Q: What does DD-r2SCAN give for zirconium at the silicon position (ZrSi) in α-quartz SiO2 (P3221) (net spin 0 μB at charge 0 and 1 μB at charge -1) (remark: the same atoms are lower as another defect; such values missed their lab check)?
A: The vertical electron photoionization energy of the defect in charge state -1 is 3.12 eV and the vertical optical emission energy, defect to valence band, charge -1 before capture is 7.46 eV.

Q: What does HISS give for the hydrogen-carbon pair (H_{i}–C_{O}) in baddeleyite-type HfO2 (on the O site with 3 Hf neighbours at a mean 2.08 Å, net spin 0 μB at charge +1 and 1 μB at charge 0) (remark: it has rearranged away from the named sites; a lower electronic state was found; one charge is never the lowest (negative U); such values missed their lab check)?
A: The vertical electron photoionization energy of the defect in charge state 0 is 5.40 eV.

Q: What does HISS give for antimony at the nitrogen position (SbN) in β-Si3N4 (on the N site with 3 Si neighbours at a mean 1.74 Å, net spin 1 μB at charge -1 and 0 μB at charge -2, in a metastable form at charge -2) (remark: it has rearranged away from the named sites; one charge is never the lowest (negative U); such values missed their lab check)?
A: The vertical electron photoionization energy of the defect in charge state -2 is 3.14 eV and the vertical optical emission energy, defect to valence band, charge -2 before capture is 3.48 eV.

Q: What does DFT-HSE06 give for the hydrogen-vacancy pair (H_{i}–Va_{O}) in ZnGaInO4 (P2/m) (with its cations ordered, on the O site with 3 In + 1 Zn neighbours at a mean 2.12 Å, net spin 1 μB at charge +2 and 0 μB at charge +1, in a metastable form at charge +1) (remark: one charge is never the lowest (negative U); the pair isn't bound at some charges; such energies were too low in their lab check)?
A: The vertical electron photoionization energy of the defect in charge state +1 is 2.06 eV and the vertical optical emission energy, defect to valence band, charge +1 before capture is 0.95 eV.